Simulation summary

WC gives FeGe$_{2}$ [#123] (spins alternating (001) planes) a magnetic moment of 0.00 μB per atom.
GGA-PBEsol gives Rh$_{2}$MnTi [#123] (remark: not the ground state) a magnetic moment of 1.02 μB per atom.
r²SCAN predicts that CdReSr$_{2}$O$_{6}$ [#225] has a magnetic moment of 0.10 μB per atom.
HSE gives FeCrB$_{4}$ [#191] (remark: doubtful: it relaxed to a cell whose proportions differ from the given one's by over 8%) a magnetic moment of 0.97 μB per atom.
LDA (VWN) gives Ni7Cu2 [P-31m] a magnetic moment of 0.38 μB per atom.
PBEsol+SOC gives Ga8 Ru1 U2 [P4/mmm] (+0.8% uniaxial deformation along [001]) (remark: not the ground state; doubtful) a magnetic moment of 0.21 μB per atom.
M08-HX predicts that RhRbCs$_{3}$O$_{4}$ [#8] (+1.8% shear strain between [010] and [100]) has a magnetic moment of 0.33 μB per atom.
GGA-PBEsol gives FeCs$_{2}$BrF$_{6}$ [#139] (+2.4% uniaxial strain along [110]) a magnetic moment of 0.50 μB per atom.
r²SCAN predicts that Ni$_{3}$Mg$_{5}$O$_{8}$ [#166] (spins up-up-down) has a magnetic moment of 0.12 μB per atom.
GGA-PBEsol gives FeCrNb$_{4}$B$_{4}$ [#83] a magnetic moment of 0.16 μB per atom.
GGA-PBEsol predicts that FeBe$_{5}$ [#216] (spins alternating (001) planes) has a magnetic moment of 0.00 μB per atom.
rMGGAC predicts that Co$_{3}$FeN [#221] (+1.2% uniaxial strain along [110]) has a magnetic moment of 1.62 μB per atom.
r²SCAN gives Ba2PdNiSb2 [P-6m2] a magnetic moment of 0.08 μB per atom.
HSE gives CaMg2CrSe4 [Fmmm] (remark: not the ground state) a magnetic moment of 0.00 μB per atom.
HSE predicts that Rb2AgCrI6 [P-3m1] has a magnetic moment of 0.30 μB per atom.
LDA+U predicts that ZrMnY$_{2}$S$_{6}$ [#146] (spins 120° spiral) has a magnetic moment of 0.00 μB per atom.